DFT results

* Ba6Sb2PS in P21/c: r²SCAN+rVV10 states at the Fermi level per eV per atom of its element (Ba 5d) 0.43, states at the Fermi level per eV per atom of its element (Sb 5s) 0.011, states at the Fermi level per eV per atom of its element (Sb 5p) 0.099, states at the Fermi level per eV per atom of its element (P 3p) 0.062, states at the Fermi level per eV per atom of its element (S 3p) 0.030
* La3C3Cl2 in P21/c: r2SCAN elastic constant (C46) -7.9 GPa
* monoclinic BaLaAgO3 in P2_1/m, #11: r2SCAN formation energy -2.51 eV/atom
* monoclinic KCm2F8 in C2/m, #12: r2SCAN calculated band gap with spin-orbit coupling 0.00 eV
* monoclinic Ca2NiAs2 in C2/m, #12: r2SCAN nearest neighbours (Ni–As) 2.27 Å, nearest neighbours (Ca–As) 3.02 Å
* Sr2Cu4AlGe3 in P-4m2: r2SCAN permittivity at 633 nm (ε1) -5.6, permittivity at 633 nm (ε2) 10
* La2TaIr4Si3 in P-4m2: r2SCAN (remark: metallic, and in good metals electrons carry most of the heat) bulk over shear modulus 2.89, longitudinal sound speed 4.63 km/s, transverse sound speed 2.25 km/s, mean sound speed 2.53 km/s, Debye temperature 286 K, minimum lattice thermal conductivity 0.73 W/(m K)
* orthorhombic Sr3Pd4Ge4 in Immm, #71: r2SCAN interband ε2 (3 eV) 6.9, interband ε2 (5 eV) 5.3